melt-quenched amorphous InGaZnO₄ (quench rate 3 K/ps), O atom (bonded to 2 In, 1 Ga and 1 Zn; 3.70 Å from the defect) at an O vacancy holding one H (charge -1; as H on metal; the missing O was bonded to 1 In, 1 Ga and 2 Zn; nearest metals Ga at 1.7 Å, Zn at 1.9 Å, In at 2.4 Å, Zn at 2.5 Å and Ga at 3.5 Å); LAK on r²SCAN geometries (remark: such values missed their lab check; a learned potential made the glass; it may ionize in a larger cell; metals trap two of the electrons, and in HSE06 such forms are almost never as stable as charge +1); ¹⁷O quadrupolar coupling constant C_Q -2.40 MHz